Calculated properties

[DFT-r2SCAN] amorphous ternary oxide containing indium and gallium in a mole ratio of 3 to 1, O atom (bonded to 3 In and 1 Ga; 3.06 Å from the defect) at an O vacancy (charge +2; the missing O was bonded to 1 In and 2 Ga; nearest metals Ga at 2.0 Å, Ga at 2.1 Å, In at 2.2 Å, Ga at 3.2 Å and In at 3.2 Å) (remark: not checked against measurements; a learned potential made the glass; without the cell's charged background, about 0.2 eV higher per unit of positive charge; with the core hole its sign may differ): initial-state contribution to the O 1s binding energy shift from the average over O atoms in the defect-free film = 0.13 eV, ΔE_B(O 1s, initial state) with respect to the same site in the defect-free cell = 0.39 eV
[DFT-r2SCAN] low-density a-InGaZnO4 model with ρ = 4.75 g·cm⁻³, O atom (bonded to 2 Ga and 1 Zn; 3.60 Å from the defect) at interstitial H (charge -1; as a hydroxyl; nearest metals Ga at 2.4 Å, Zn at 2.6 Å, In at 2.8 Å, Zn at 3.3 Å and Zn at 3.4 Å) (remark: not checked against measurements; a learned potential made the glass; metals trap two of the electrons, and in HSE06 such forms are almost never as stable as charge +1; includes a lasting rearrangement of the glass; without the cell's charged background, about 0.2 eV higher per unit of positive charge; with the core hole its sign may differ): initial-state contribution to the O 1s binding energy shift from the average over O atoms in the defect-free film = -0.12 eV, ΔE_B(O 1s, initial state) with respect to the same site in the defect-free cell = -0.36 eV
[DFT-r2SCAN] amorphous multicomponent oxide with In, Ga and Zn cations in a mole ratio of 1:2:1, O atom (bonded to 1 In and 2 Ga; 3.49 Å from the defect) at interstitial H (charge +1; as a hydroxyl; nearest metals Zn at 2.4 Å, Zn at 2.5 Å, Zn at 2.7 Å, Ga at 3.1 Å and Ga at 3.1 Å) (remark: not checked against measurements; a learned potential made the glass; without the cell's charged background, about 0.2 eV higher per unit of positive charge; with the core hole its sign may differ): initial-state contribution to the O 1s binding energy shift from the average over O atoms in the defect-free film = 0.28 eV, ΔE_B(O 1s, initial state) with respect to the same site in the defect-free cell = 0.31 eV
[DFT-r2SCAN] amorphous multicomponent oxide with In, Ga and Zn cations in a mole ratio of 5:1:6, O atom (bonded to 2 In and 2 Zn; 2.14 Å from the defect) at interstitial H (charge +1; as a hydroxyl; nearest metals Zn at 2.3 Å, In at 2.4 Å, In at 2.5 Å, Zn at 2.6 Å and In at 3.0 Å) (remark: not checked against measurements; a learned potential made the glass; without the cell's charged background, about 0.2 eV higher per unit of positive charge; with the core hole its sign may differ): initial-state contribution to the O 1s binding energy shift from the average over O atoms in the defect-free film = -0.20 eV, ΔE_B(O 1s, initial state) with respect to the same site in the defect-free cell = 0.14 eV